Simulation summary

| crystal | symmetry | theory | remark | isotropic aggregate VS [km s⁻¹] | Debye temperature ΘD from the average sound velocity [K] |
|---|---|---|---|---|---|
| B₅P₂AsBiSb | P1 | PET-OMat-S (machine-learned potential) | - | 4.248 | 564.8 |
| WPt | Pmma | hybrid DFT (HSE06) | - | 2.871 | 385.3 |
| RbNa₂AgS₂ | Pnnm | DFT (PBEsol) | - | 1.612 | 177.0 |
| MgCrCl₆ | R3̄ | DFT (r2SCAN) | - | 2.779 | 330.5 |
| Pd₄Al₃ | Immm | DFT (PBEsol) | - | 2.370 | 326.6 |
| Cd₃SSeTe | Cm | DFT-LDA | - | 1.717 | 189.0 |
| ScAsSe₃ | P2₁/m | DFT (PBEsol) | - | 2.071 | 238.3 |
| scandium sesquiselenide | P2₁/m | DFT (PBEsol) | - | 2.340 | 269.5 |
| Ga₂Se₂S | Cm | Hartree-Fock | - | 2.162 | 229.6 |
| AuFeI4 | I-4 | AM05 | not the ground state | 0.872 | 87.96 |
| InGaSe₂ | P1̄ | DFT (r2SCAN) | - | 1.473 | 160.4 |
| BeZnCd₂Se₄ | P4̄2m | DFT (PBEsol) | - | 2.089 | 243.5 |
| PtRh₂Zn | Cmmm | DFT (PBEsol) | - | 2.708 | 376.0 |
| MgSc₂SeSTe₂ | P1 | DFT (PBEsol) | - | 1.365 | 145.4 |
| ScInN₂ | P2/m | DFT-LDA | - | 4.220 | 618.6 |
| Eu₂PdCuP₂ | P6̄m2 | DFT (r2SCAN) | - | 2.553 | 310.7 |
| SrSn2SbAs | C2/m | DFT (PBEsol) | - | 2.181 | 233.2 |
| Li3SbSe3S | Cm | PET-OMat-S+D3(BJ) (machine-learned potential) | - | 1.774 | 207.8 |
| Ta3Nb5Pt2 | Amm2 | MACE-MPA-0 (machine-learned potential) | - | 2.024 | 261.1 |
| B2PN | R3m | DFT (r2SCAN) | - | 7.871 | 1249 |
| Ti3Ru | Cmcm | DFT (PBEsol) | - | 2.974 | 401.5 |
| Ag₂TaPO₆ | P1̄ | DFT (PBEsol) | - | 2.002 | 280.5 |
| CaPtH₄ | Immm | DFT (PBEsol) | - | 1.774 | 271.5 |
| MgZn5S6 | Pmm2 | DFT (PBEsol) | - | 2.833 | 349.5 |